{"compound": "TlAlMo2O8", "space_group": "P-3m1", "method": "PBEsol", "ΔEf [eV atom⁻¹]": -2.1}
{"compound": "HfZr2Rh6Ga3", "space_group": "Immm", "system": "P = 5 GPa", "method": "r2SCAN", "density of states N(E) averaged over approximately EF ± 0.4 eV [states/eV per atom]": 0.281}
{"compound": "TiSi3C4", "space_group": "P3m1", "system": "+2.4% uniaxial strain along [0001]", "method": "PBEsol", "remark": "without LO-TO splitting", "highest-frequency Γ mode without LO–TO splitting [1/cm]": 821}
{"compound": "HgIn4P4Se", "space_group": "R3m", "method": "r2SCAN", "remark": "without LO-TO splitting", "highest-frequency Γ mode without LO–TO splitting [1/cm]": 328}
{"compound": "ordered Cd0.4Hg0.4Zn0.2Se", "space_group": "Cm", "system": "biaxial ε∥ = +1.5%, (001) plane", "method": "PBEsol", "E_strain [meV atom⁻¹]": 2.259, "avg. in-plane stress (+ = tension) [GPa]": 0.878}
{"compound": "MoAu2Ag", "space_group": "P4/mmm", "method": "PBEsol", "product of resistivity and electron mean free path, averaged over directions [10⁻¹⁶ Ω m²]": 9.261, "resistivity–mean free path product in the basal plane [10⁻¹⁶ Ω m²]": 7.795, "ρ0 × λ (∥ c) [10⁻¹⁶ Ω m²]": 14.84, "polycrystalline Poisson's ratio ν (Hill average)": 0.370, "isotropic aggregate VP [km s⁻¹]": 4.072, "polycrystalline transverse sound velocity [km s⁻¹]": 1.847}
{"compound": "RbIBr2", "space_group": "R-3m", "method": "r2SCAN", "CBM effective mass [m0]": 0.89}
{"compound": "Sc3PtRh2Ga3", "space_group": "P-62m", "method": "PET-OMAD-S (machine-learned potential)", "elastic constant C44 [GPa]": 54.02, "polycrystalline Poisson's ratio ν (Hill average)": 0.363, "isotropic aggregate VP [km s⁻¹]": 4.631, "polycrystalline transverse sound velocity [km s⁻¹]": 2.149, "Debye temperature (elastic) [K]": 282.8}